{"formula": "ZnFe8", "sg": "I4/mmm", "case": "(100) surface, 8.4 Å thick film", "xc": "r²SCAN", "magnetization M [μB per atom]": 2.52}
{"formula": "ZrNi5Al4", "sg": "P4/mmm", "case": "(110) surface, 8.2 Å film", "xc": "HSE", "N(E) within ~0.2 eV of EF [states/eV per atom]": 0.466}
{"formula": "rock salt BaPo", "case": "(110) surface, 10.0 Å thick film", "xc": "r2SCAN+D4+SOC", "remark": "doubtful: it includes the strain energy of another functional's geometry", "surface energy [J/m^2]": 0.56}
{"formula": "Al2IrLa", "sg": "R3m", "case": "(11-20) surface, 8.7 Å thick film", "xc": "vdW-DF", "N(E) within ~0.2 eV of EF [states/eV per atom]": 0.560}
{"formula": "WPt2Ni2", "sg": "C2/m", "case": "(001) surface, 8.6 Å film", "xc": "GGA-PBEsol", "electron work function [eV]": 5.02}
{"formula": "InNi5", "sg": "Cmmm", "case": "(100) surface, 7.3 Å thick film", "xc": "GAM", "N(E) within ~0.2 eV of EF [states/eV per atom]": 1.615, "spin polarization P close to the Fermi level [%]": -73.48, "largest single-site spin moment (m_max) [Bohr magnetons]": 0.607}
{"formula": "GaNi7As2", "sg": "I4/mmm", "case": "(100) surface, 7.2 Å thick film", "xc": "GGA-PBEsol", "remark": "doubtful: the cells may differ in a second way, such as a distortion that only some of them made, so their differences needn't come from the stated change", "electron work function [eV]": 4.70}
{"formula": "ZrCu2Na2S4", "sg": "C2/m", "case": "(001) surface, 13.0 Å thick film", "xc": "vdW-DF-cx", "remark": "doubtful: it includes the strain energy of another functional's geometry", "surface energy [J/m^2]": 0.44}
{"formula": "Zn4As7P", "sg": "P1", "xc": "HSE", "calculated bandgap [eV]": 1.72}
{"formula": "FeSeO4", "sg": "Pmn21", "case": "N substituting for O (site 1 of 3), 6.25% N", "xc": "GGA-PBEsol", "remark": "not the ground state", "total spin moment ms of the cell [Bohr magnetons]": 17, "largest single-site spin moment (m_max) [Bohr magnetons]": 3.565}
{"formula": "CoMn2O6", "sg": "P-31m", "case": "atomically thin sheet, number of layers: 1", "xc": "r²SCAN", "calculated bandgap [eV]": 0.81}
{"formula": "ZrPbK2Se4", "sg": "P2/m", "case": "Cl on the Se site (6-fold site), substitution level 1/16", "xc": "HSE", "remark": "doubtful: a hybrid seldom loses a moment, so this one has probably kept a false state from its start", "calculated largest energy gap near the Fermi level [eV]": 1.017, "calculated energy separation between the highest filled and lowest empty states [eV]": 0.000, "total spin moment ms of the cell [Bohr magnetons]": 0.000, "largest single-site spin moment (m_max) [Bohr magnetons]": 0.000}